{"formula": "Sr2CaBi2", "sg": "Cmc21", "case": "+1% isotropic strain within the (001) plane", "xc": "DFT-r2SCAN", "remark": "doubtful: it relaxed to a cell whose proportions differ from the given one's by over 8%", "V/N [Å^3/atom]": 40}
{"formula": "CIAs", "sg": "Pmmn", "xc": "rev-vdW-DF2", "V/N [Å^3/atom]": 33}
{"formula": "PbSn4Te5", "sg": "R-3m", "xc": "PET-MAD-S 1.6 (machine-learned potential)", "V/N [Å^3/atom]": 33}
{"formula": "CsInCdCl6", "sg": "P312", "xc": "PET-OMAD-S (machine-learned potential)", "V/N [Å^3/atom]": 33}
{"formula": "TiAl8", "sg": "I4/mmm", "xc": "DFT-r2SCAN", "V/N [Å^3/atom]": 16}
{"formula": "SnGeO4", "sg": "I-4", "xc": "DFT-r2SCAN", "V/N [Å^3/atom]": 19}
{"formula": "CdAuGa", "sg": "Pnma", "xc": "DFT-r2SCAN", "V/N [Å^3/atom]": 19}
{"formula": "TiVSn2S8", "sg": "P-3m1", "xc": "DFT (LDA)", "V/N [Å^3/atom]": 19}